Calculated properties

| formula | case | functional | remark | result |
|---|---|---|---|---|
| interstitial H in non-crystalline Ga-Zn oxide of metal ratio Ga:Zn = 5:1 | 174-atom supercell, sample 5 | r²SCAN + transition-state theory | a learned potential made the glass; not checked against measurements | H/D diffusivity ratio, DH/DD, at 100 °C 3.1; H/D diffusivity ratio, DH/DD, at 200 °C 2.3; H/D diffusivity ratio, DH/DD, at 400 °C 1.9 |
| H interstitial in amorphous In-Al-Zn-O (In:Al:Zn = 3:1:2) | 154-atom supercell, sample 5 | r²SCAN + transition-state theory | a learned potential made the glass; not checked against measurements | H/D diffusivity ratio, DH/DD, at 100 °C 3.0; H/D diffusivity ratio, DH/DD, at 200 °C 2.3; H/D diffusivity ratio, DH/DD, at 300 °C 1.9; H/D diffusivity ratio, DH/DD, at 400 °C 1.7 |